GGA-PBE predicts that α-AlAsO₄ has a CBM effective mass of 0.53 mₑ.
PBEsol0 gives InAl₆P₇ [Cm] a computed largest energy gap near the Fermi level of 2.327 eV and a computed energy separation between the highest filled and lowest empty states of 2.327 eV.
GGA-PBE gives Li₂CdCl₄ [Fd3̄m] a CBM effective mass of 0.42 mₑ.
PBE+D3(BJ) predicts that a sheet of AlTaTe4 [P2/m] (1 layer) (remark: doubtful: the k-mesh, or the interpolation on it, may be too coarse) has an electronic DOS in a window of about ±0.2 eV centered on the Fermi energy of 0.267 states/eV per atom.
WC gives Si substituting for As in thortveitite-type Mg₂As₂O₇ (1 in 6) (remark: doubtful: it includes the strain energy of another functional's geometry) a substitution energy of -3.49 eV.
GGA-PBEsol gives Bi substituting for Si (site 1 of 3) in SnSi₂Ge₃ [P2] (1 in 8) a lattice parameter a of 5.835 angstrom, a b of 5.829 angstrom, a c lattice constant of 9.127 angstrom, an average nearest-neighbor distance at the 4-coordinate dopant site of 2.731 angstrom and a relative change in volume per atom of 4.230 %.
HSE gives As substituting for O in LaOH [P4/nmm] (1 in 8) a computed energy separation between the highest filled and lowest empty states of 0.000 eV.
vdW-DF gives the (101̄0) surface of CoNi₂Si₆ [P3̄m1] (13.1 Å film) a WF of 4.69 eV.
PET-OMat-S (machine-learned potential) predicts that RuNiSi₂ [P4/mmm] has a VRH shear modulus G of 65.85 GPa, an E_VRH of 178.7 GPa, a c11 of 298.6 GPa, a c12 of 141.9 GPa, a c13 of 173.9 GPa and a c33 of 302.3 GPa.
MACE-MPA-0 (machine-learned potential) predicts that the (11-20) surface of Cd2Be2S3Te [P3m1] (7.8 Å film) has a surface energy σ of -0.06 J m⁻².
GGA-PBEsol predicts that the (001) surface of MnP-type PdGe (9.3 Å film) has a surface energy σ of 1.44 J m⁻².
revTPSS gives a neutral vacant Sn site in ordered MgSn₀.₅Si₀.₅N₂ [I4̄] (32-atom cell) a net spin magnetic moment per cell of 4 Bohr magnetons and a largest atomic spin magnetic moment of 0.539 Bohr magnetons.
r²SCAN gives Zn substituting for Ni (site 3 of 3) in CuNiS₂ [P3m1] (1 in 9) (remark: doubtful: it includes the strain energy of another functional's geometry) a substitution energy of -0.42 eV.
rev-vdW-DF2 gives a 2D sheet of ordered WS₁.₅Se₀.₅ [Pmn2₁] (2 layers) a mh* (harmonic average over directions) of 1.015 mₑ.
HSE06@PBE predicts that the (010) surface of ordered In₀.₂₅Al₀.₂₅Ga₀.₅P [Cm] (9.9 Å film) has a computed direct band gap of 2.433 eV.
As measured, Bi (A7, R-3m) has a work function of 4.28 eV (thermionic). GGA-PBE gives the (101̄1) surface of Bi-I (11.3 Å film) (remark: doubtful) a WF of 4.28 eV.
Experiment gives bulk TiO2 (rutile, P42/mnm) a smallest direct gap of 3.2 eV. GGA-PBE predicts that the (100) surface of rutile TiO2 [P42/mnm] (9.2 Å film) has a computed direct band gap of 2.335 eV.
r²SCAN predicts that C substituting for N (site 6 of 8) in ordered ZnSi₀.₇₅Ge₀.₂₅N₂ [P1] (1 in 16) has a lattice parameter a of 5.103 angstrom, a b of 5.282 angstrom, a c lattice constant of 6.321 angstrom, an average nearest-neighbor distance at the 2-coordinate dopant site of 1.827 angstrom and a relative change in volume per atom of 0.900 %.
PET-MAD-S 1.6 (machine-learned potential) predicts that ordered TiSi₀.₅Ge₀.₅ [C2/m] has a VRH shear modulus G of 40.05 GPa and an E_VRH of 108.5 GPa.
GGA-PBE gives HfW5N6 [P-31m] a lattice parameter a of 4.990 angstrom and a c lattice constant of 5.820 angstrom.
MACE-MPA-0 (machine-learned potential) gives the (001) surface of FeTaO₄ [P2₁/c] (7.6 Å film) (remark: not the ground state) a surface energy σ of 1.12 J m⁻².
AM05 gives a neutral vacant Te site in PtSeTe [P3m1] (27-atom cell, from the pure elements) (remark: doubtful: it includes the strain energy of another functional's geometry) a ΔEf of 2.44 eV.
WC predicts that a slab cut parallel to the (100) plane of ordered W₀.₅Mo₀.₅Si₂ (about 8 Å thick ({001} on the underlying tetragonal axes)) has an electronic DOS in a window of about ±0.2 eV centered on the Fermi energy of 0.555 states/eV per atom.
GGA-PBE gives the (110) surface of CoFe [Pm3̄m] (4.0 Å film) an electronic DOS in a window of about ±0.2 eV centered on the Fermi energy of 0.786 states/eV per atom, an electron spin polarization in an energy window around EF of -52.67 % and a largest atomic spin magnetic moment of 2.803 Bohr magnetons.
PET-OMat-S (machine-learned potential) gives CaY₂Te₂Se₂ [P2/m] a polycrystalline shear wave velocity of 2.226 km/s and a Debye temperature from elastic wave velocities of 231.2 K.
PET-MAD-S 1.6 (machine-learned potential) gives the (11-20) surface of TaNbC2 [P-6m2] (7.4 Å film) a surface energy σ of 2.66 J m⁻².
HSEsol predicts that a 2D sheet of HfSnS₄ [P2/m] (2 layers) has a VBM depth below vacuum of 7.25 eV.
PBE+D3(BJ) gives a sheet of InGaSe2 [R3m] (3 layers) a mean distance to the closest neighbouring atom of 2.571 angstrom, a vertical distance between the top and bottom atoms of 21.38 angstrom and an average interlayer distance d of 8.131 angstrom.
GFN1-xTB (tight binding) predicts that ordered AlAs₀.₅P₀.₅ [Cm] has a vL (polycrystal) of 6.033 km/s, a polycrystalline shear wave velocity of 3.273 km/s and a Debye temperature from elastic wave velocities of 391.3 K.
PET-MAD-S 1.6 (machine-learned potential) predicts that ZrNbB₄ [Pmmm] has a maximum zone-centre phonon frequency ω_max of the modelled cell of 749.4 cm^-1 and a mixing enthalpy with respect to P6/mmm ZrB₂ and P6/mmm NbB₂ of -10.69 meV atom⁻¹.
GGA-PBE gives the (100) surface of TiNiGe₂ [Pmn2₁] (7.7 Å film) (remark: doubtful: it includes the strain energy of another functional's geometry) a surface energy σ of 0.99 J m⁻².
GGA-PBE predicts that a neutral vacant As site (site 2 of 2) in ordered GaP₀.₂₅As₀.₇₅ [Pmm2] (32-atom cell, from the pure elements) (remark: doubtful: it includes the strain energy of another functional's geometry) has a ΔEf of 2.94 eV.